DFT results

| Formula | System | Theory | Remark | Result |
|---|---|---|---|---|
| amorphous silicon oxycarbide with 9% C and no H (modelled as Si42C10O64) | one He atom, at one cell's bottleneck, in a ring of 10 Si, 1 C and 9 O atoms, centred 2.34 Å from the nearest atom of the undisturbed glass, closest contact He to O 2.38 Å, at the transition state | r²SCAN+rVV10 | the glass is a bond-switching model | QTAIM charge of He -0.01 e; largest single-atom displacement of the glass network 0.05 Å; glass strain energy 0.01 eV |
| scission of the Si-N bond of Si(NH₂)₂F-N(SiH₃)₂ (a Si3N4 model cluster) by OH⁻ in aqueous solution | 3 further explicit waters, etchant at 1 mol/L, associative path | ωB97M-V/SMD//B3LYP-D4 | this method missed its lab check; the change with temperature is unreliable; probably overstates the barrier, as another protonated group would leave first; ωB97M-V's Si-N barriers are far below those from measured etch rates | Δ‡G at 80 °C (greatest increase from the reactants or any preceding local minimum, counting those off the path) 61.6 kJ mol⁻¹; base-10 logarithm of the per-bond Eyring rate in s⁻¹ at 80 °C and an etchant concentration of 1 mol L⁻¹ 3.8 |